Computed values

Task: estimate the r2SCAN on HSE06 geometries result for C at the B position adjacent to C at the B position in h-BN [#194] (at the measured lattice, charge +1, spin 1/2, about C2v symmetry, nucleus: N with 1 C at 1.39 Å and 2 B at 1.47 to 1.48 Å, 1.39 Å from the atom with the most spin, mean of 2 alike).
Answer: ¹⁴N nuclear quadrupole coupling constant 2.69 MHz and Voronoi atomic spin population ρ 0.025 electrons